Simulation summary

## gaseous SnS2, name: tin disulfide
G0W0@ωB97X-D3(BJ)//ωB97X-D3(BJ) results
remark: not checked against measurements
ionization energy of occupied level 2, counted from the highest, degenerate levels grouped: 10.8 eV
ionization energy of occupied level 3, counted from the highest, degenerate levels grouped: 11.8 eV
ionization energy of occupied level 4, counted from the highest, degenerate levels grouped: 14.8 eV
ionization energy of occupied level 5, counted from the highest, degenerate levels grouped: 21.3 eV
ionization energy of occupied level 6, counted from the highest, degenerate levels grouped: 21.8 eV

## gaseous AlH3(AsH3), name: (arsine)trihydridoaluminium
G0W0@ωB97X-D3(BJ)//ωB97X-D3(BJ) results
remark: not checked against measurements
ionization energy of occupied level 2, counted from the highest, degenerate levels grouped: 11.2 eV
ionization energy of occupied level 3, counted from the highest, degenerate levels grouped: 14.5 eV
ionization energy of occupied level 4, counted from the highest, degenerate levels grouped: 14.6 eV
ionization energy of occupied level 5, counted from the highest, degenerate levels grouped: 22.1 eV